Calculated properties

Task: estimate the PBEsol result for a Bᵢ⁰ center in Ti₄NbN₅ (#12) (30-atom supercell).
Answer: DOS within ~0.4 eV of EF 0.390 states/eV per atom

Task: estimate the WC result for B substituting for F in Ag2F (P-3m1) (1 in 9).
Answer: DOS within ~0.4 eV of EF 0.176 states/eV per atom

Q: What does r2SCAN give for a Mn_Li center (site 1 of 2) in TiNb₃Li₄ (#166) (doped at 1 in 16, biaxially strained by -1% in the (111) plane)?
A: The DOS within ~0.4 eV of EF is 0.566 states/eV per atom.

Task: estimate the LDA result for a Li_Au center in NiCu₂Au (#10) (with 25% lithium).
Answer: DOS within ~0.4 eV of EF 0.588 states/eV per atom

Task: estimate the r2SCAN result for Tl₂AgTiF₆ (#225) (remark: doubtful).
Answer: DOS within ~0.4 eV of EF 0.500 states/eV per atom

Q: What does PBEsol give for Ta₂F (#69)?
A: The DOS within ~0.4 eV of EF is 0.675 states/eV per atom.

Q: What does r2SCAN+D3(BJ) give for NbWMo₂S₈ (#1)?
A: The DOS within ~0.4 eV of EF is 0.225 states/eV per atom.

Q: What does PBE give for HfTiTe₄ (#164)?
A: The DOS within ~0.4 eV of EF is 0.373 states/eV per atom.